Within DFT (r2SCAN), RbIO$_3$ (space group R3m) is found to have an average Rb vibrational frequency ω$_{av}$ of 70 cm-1, an average I vibrational frequency ω$_{av}$ of 196 cm-1 and an average O vibrational frequency ω$_{av}$ of 367 cm-1.
ordered In$_{0.5}$Al$_{0.5}$N (space group I$\bar{4}$2d) (at 600 K) was studied in DFT (r2SCAN), where its κ$_L$ ∥ a (within one 100 nm grain) equals 9.6 W/m-K, its intragrain lattice thermal conductivity along b for a grain size of 100 nm equals 9.6 W/m-K and its intragranular κ$_{lat}$ along the c axis (grain size 100 nm) equals 9.0 W/m-K.
Within DFT (r2SCAN), Sr2InTaO6 (space group C2/m) (remark: has imaginary modes) is found to have a phonon ω$_{min}$ (imaginary modes negative) of -67 cm-1 and a high-frequency edge of the phonon DOS of 823 cm-1.
Electrons in the conduction band of CaYAlO$_4$ (space group I4mm) was studied in HSE06 + SOC, where its thermoelectric power (TEP) at 900 K with doping of 1e+18 per cubic centimetre equals -567 uV/K, its thermoelectric power (TEP) at 900 K with doping of 1e+19 per cubic centimetre equals -370 uV/K and its thermoelectric power (TEP) at 900 K with doping of 1e+20 per cubic centimetre equals -183 uV/K.
CrPSe$_2$S$_2$ (space group C2/m) was studied in r2SCAN+rVV10, where its gravimetric heat capacity at constant volume (298 K) equals 0.430 J/(g K).
Within r2SCAN+U, Ca4Fe9O17 (space group P1) is found to have an energy above the convex hull of 13 meV per atom and a mass per unit volume of 4.36 g/cm³.
Ca$_3$GeN$_3$ (space group R$\bar{3}$) (at 300 K) was studied in DFT (r2SCAN), where its 3rd-order/2nd-order force ratio in percent for thermal displacements with classical statistics equals 16, its % of heat-carrying phonon scattering from 4ph processes equals 4 and its percentage contribution of tunneling to thermal conductivity equals 5.
Free holes in NbO(PO$_4$) (space group Pna2$_1$) was studied in HSE06 + SOC, where its peak thermoelectric power factor per relaxation time at 300 K equals 13 ×10¹⁰ W/(m K² s), its peak thermoelectric power factor per relaxation time at 600 K equals 19 ×10¹⁰ W/(m K² s) and its peak thermoelectric power factor per relaxation time at 900 K equals 23 ×10¹⁰ W/(m K² s).